{"formula": "tetragonal MoAuLiSe₄", "sg": "I4̄", "xc": "LDA", "remark": "without LO-TO splitting", "ω_max(Γ) [1/cm]": 350}